Simulation summary

We ran optB88-vdW//r²SCAN+rVV10 on the reaction O-H* + Zr(NMe2)4 → O-Zr(NMe2)3* + HNMe2 (Zr(NMe2)4 = tetrakis(dimethylamido)zirconium) at a full inhibitor layer of acetic acid (bound by AcOH + OH* → C2H3O2* + H2O; 3.4 per nm²), less one molecule per cell, on OH-terminated amorphous SiO₂ (4.1 OH nm⁻²) (1.45 nm² cell) (remark: not checked against measurements; from a constrained structure, not a true saddle; one patch of a glass that a learned potential made; the slab has a lower form) and found that its ETS − E(separated reactants) is -1.23 eV and its Ea from the adsorbed state is -0.04 eV.